Calculated properties

Compound	System	Theory	Remark	co-adsorption energy of the two reactant molecules (negative if bound) [eV]	Reaction energy ΔE_r (free reactants → free products) [eV]	ΔE_rxn from isolated reactants to adsorbed products (before desorption) [eV]	Product desorption energy (total for both gas molecules) [eV]
α-cristobalite SiO2(101) slab terminated by 4.9 single Si–OH groups per nm² of surface	etch step (*CH2)Si(CH3)3 + HF(g) + H2O(g) → *CH3 + H2O(g) + SiF(CH3)3(g) (HF breaking the last Si-C back bond, with H2O as the proton's relay), 1.63 nm² surface cell	HSE06-D3(BJ)//r2SCAN+rVV10 with a ωB97M-V cluster correction	not checked against measurements	-1.31	-1.25	-2.04	0.79